{"formula": "ordered ZnS0.25Se0.5Te0.25", "sg": "Pmm2, orthorhombic", "xc": "Stillinger-Weber (force field)", "lowest optical phonon at the zone centre (negative if imaginary) [cm⁻¹]": 68.99}
{"formula": "CoNiCu", "sg": "C2", "xc": "MACE-MPA-0 (machine-learned potential)", "lowest optical phonon at the zone centre (negative if imaginary) [cm⁻¹]": 112.4}
{"formula": "ordered In0.2Sc0.8N", "sg": "I4/m, tetragonal", "xc": "r²SCAN+D3(BJ)-ATM", "lowest optical phonon at the zone centre (negative if imaginary) [cm⁻¹]": 173.2, "mean electronic relative permittivity": 8.701}
{"formula": "ordered Mg0.5Zn0.5O", "sg": "I-42d, tetragonal", "xc": "PBE", "lowest optical phonon at the zone centre (negative if imaginary) [cm⁻¹]": 146.9, "mean electronic relative permittivity": 3.735}
{"formula": "AgAu3O2", "sg": "R-3m, rhombohedral", "case": "-1.5% biaxial strain in the (0001) plane", "xc": "PBEsol", "lowest optical phonon at the zone centre (negative if imaginary) [cm⁻¹]": 65.73}
{"formula": "ordered GaTe0.5Se0.5", "case": "atomically thin sheet, +2% uniaxial strain along a shortest lattice vector", "xc": "vdW-DF-cx", "lowest optical phonon at the zone centre (negative if imaginary) [cm⁻¹]": 45.10}
{"formula": "hcp Pb", "sg": "P63/mmc", "xc": "EAM (force field)", "lowest optical phonon at the zone centre (negative if imaginary) [cm⁻¹]": 27.55}
{"formula": "NaI", "sg": "Fm-3m", "case": "+2.4% biaxial strain in the (001) plane", "xc": "PBEsol", "lowest optical phonon at the zone centre (negative if imaginary) [cm⁻¹]": 94.34, "mean electronic relative permittivity": 3.416, "long-wavelength refractive index (mean over directions)": 1.848, "birefringence (extraordinary less ordinary index)": -0.003, "lab value": "unstrained NaI (Fm-3m): refractive index 1.85 (single crystal); unstrained NaI (NaCl type, Fm-3m): electronic permittivity 2.91"}
{"formula": "YSc2N3", "sg": "Immm, orthorhombic", "case": "at 2 GPa", "xc": "PET-OMAD-S (machine-learned potential)", "lowest optical phonon at the zone centre (negative if imaginary) [cm⁻¹]": 193.7}
{"formula": "WTaNbC3", "sg": "P3m1, trigonal", "xc": "MACE-MPA-0 (machine-learned potential)", "lowest optical phonon at the zone centre (negative if imaginary) [cm⁻¹]": -28.48}
{"formula": "InGa2Sb3", "sg": "P63mc", "xc": "SevenNet-l3i5+D3(BJ) (machine-learned potential)", "lowest optical phonon at the zone centre (negative if imaginary) [cm⁻¹]": 19.54}
{"formula": "CsRbZrF6", "sg": "P3m1, trigonal", "xc": "PET-MAD-S 1.6 (machine-learned potential)", "lowest optical phonon at the zone centre (negative if imaginary) [cm⁻¹]": 44.70}
{"formula": "CeHgSn", "sg": "P63mc", "xc": "SevenNet-l3i5 (machine-learned potential)", "lowest optical phonon at the zone centre (negative if imaginary) [cm⁻¹]": 43.04}
{"formula": "W4Mo", "sg": "R-3m", "case": "-1% biaxial strain in the (0001) plane", "xc": "PBEsol", "lowest optical phonon at the zone centre (negative if imaginary) [cm⁻¹]": 165.4}
{"formula": "CuZnO2", "sg": "R3m, rhombohedral", "xc": "MACE-MPA-0 (machine-learned potential)", "lowest optical phonon at the zone centre (negative if imaginary) [cm⁻¹]": 69.01}
{"formula": "hafnia", "sg": "P42/nmc, tetragonal", "case": "-0.8% uniaxial strain along [100]", "xc": "r²SCAN", "lowest optical phonon at the zone centre (negative if imaginary) [cm⁻¹]": 22.15, "mean electronic relative permittivity": 4.728, "long-wavelength refractive index (mean over directions)": 2.174, "lab value": "unstrained HfO2 (phase not stated): electronic permittivity 4 (from refractive index squared), refractive index 1.95 (infrared)"}
{"formula": "MgLa6Al", "sg": "P4/mmm", "xc": "PBEsol", "lowest optical phonon at the zone centre (negative if imaginary) [cm⁻¹]": 26.66}
{"formula": "Ti2TaCo6Al3", "sg": "Pmm2", "xc": "MACE-MPA-0 (machine-learned potential)", "lowest optical phonon at the zone centre (negative if imaginary) [cm⁻¹]": 73.64}
{"formula": "ordered Ga2P0.5Sb0.5Bi", "sg": "I-42m, tetragonal", "xc": "PET-OMAD-S (machine-learned potential)", "lowest optical phonon at the zone centre (negative if imaginary) [cm⁻¹]": 47.54}
{"formula": "zinc blende cadmium telluride", "sg": "F-43m, cubic", "case": "-1% biaxial strain in the (110) plane", "xc": "PBEsol", "lowest optical phonon at the zone centre (negative if imaginary) [cm⁻¹]": 144.6}
{"formula": "A15 trivanadium silicide", "sg": "Pm-3n, cubic", "xc": "BLYP", "lowest optical phonon at the zone centre (negative if imaginary) [cm⁻¹]": 34.94}
{"formula": "ordered Cd0.5Zn0.5Se0.5S0.5", "sg": "Pmm2, orthorhombic", "case": "-2% biaxial strain in the (001) plane", "xc": "PBE", "lowest optical phonon at the zone centre (negative if imaginary) [cm⁻¹]": 58.88}
{"formula": "Ta3Si5Ge8", "sg": "Pmm2, orthorhombic", "xc": "PET-MAD-S 1.6 (machine-learned potential)", "lowest optical phonon at the zone centre (negative if imaginary) [cm⁻¹]": -58.90}
{"formula": "TaSn", "sg": "P63/mmc, hexagonal", "xc": "MACE-MPA-0 (machine-learned potential)", "lowest optical phonon at the zone centre (negative if imaginary) [cm⁻¹]": -66.18}
{"formula": "IrCu2Al", "sg": "Cmmm, orthorhombic", "xc": "SevenNet-l3i5 (machine-learned potential)", "lowest optical phonon at the zone centre (negative if imaginary) [cm⁻¹]": 71.02}
{"formula": "HfW2N3", "sg": "P-3m1, trigonal", "xc": "PET-OMAD-S (machine-learned potential)", "lowest optical phonon at the zone centre (negative if imaginary) [cm⁻¹]": 108.7}
{"formula": "Co2Cu", "sg": "P4/mmm, tetragonal", "xc": "PET-OMat-S (machine-learned potential)", "lowest optical phonon at the zone centre (negative if imaginary) [cm⁻¹]": -125.4}
{"formula": "ZnAg2Sn", "sg": "Fm-3m, cubic", "xc": "PBE", "lowest optical phonon at the zone centre (negative if imaginary) [cm⁻¹]": 75.55}
{"formula": "boron nitride", "sg": "Fmm2, orthorhombic", "case": "+3% biaxial strain in the (010) plane", "xc": "GFN1-xTB (tight binding)", "lowest optical phonon at the zone centre (negative if imaginary) [cm⁻¹]": 657.9}
{"formula": "SrSn2As2", "sg": "R-3m, rhombohedral", "xc": "MACE-MPA-0 (machine-learned potential)", "lowest optical phonon at the zone centre (negative if imaginary) [cm⁻¹]": 56.05}
{"formula": "Cd2MgWO6", "sg": "I4/m, tetragonal", "xc": "r²SCAN", "lowest optical phonon at the zone centre (negative if imaginary) [cm⁻¹]": -182.0}
{"formula": "perovskite potassium magnesium hydride", "case": "+1.5% biaxial strain in the (001) plane, other dimensions held", "xc": "PBEsol", "lowest optical phonon at the zone centre (negative if imaginary) [cm⁻¹]": 180.6}